DFT results

formula, case, functional, remark, "ΔΔE_B(O 1s − Zn 2p), atom-averaged, relative to crystalline ZnO, highest of 7 quenched samples [eV]", 1σ spread of the change in the mean binding energy difference (O 1s − Zn 2p) across 7 quenched samples [eV]
amorphous In-Zn-O with In:Zn = 1:1, defect-free, LAK ΔSCF on r2SCAN geometries, such values missed their lab check; a learned potential made the glass, -0.44, 0.06